## ordered Na$_2$CuI$_{2.5}$Cl$_{0.5}$ (C2/m, no. 12)
PBEsol results
volume: 27.9 Å³/atom